Sr3InO in Pm-3m, on the lattice of Ba3InO / PBEsol+SOC / DOS within ~0.2 eV of E_F 0.860 states/eV per atom
HgBeS2 in R3m, no. 160 / DFT-r2SCAN / ΔE_f -0.56 eV atom⁻¹
Rh3Ta in P63/mmc, no. 194 / SOGGA (remark: without LO-TO splitting) / highest-frequency Γ mode without LO–TO splitting 260 cm-1
AlCoSb in F-43m, no. 216 / DFT-PBEsol (remark: without LO-TO splitting) / highest-frequency Γ mode without LO–TO splitting 267 cm-1
YBa2SbO6 in R-3, no. 148 / WC / m_e* 0.41 m_0
Ruddlesden–Popper Ti2Sr3O7, +1.5% shear strain between [100] and [001] / rigid-ion Morse (force field) / energy relative to the unstrained structure 0.577 meV atom⁻¹ / σ_shear 0.936 GPa
ordered In0.8Ga0.2P0.2As0.8 in R3m, no. 160, +4.5% biaxial strain in the (0001) plane / EV93 / theoretical lowest direct band-gap energy E_dir 0.280 eV
SnSrF6 in R-3m, no. 166 / SevenNet-0 (machine-learned potential) / atomic volume 14.4 Å³/atom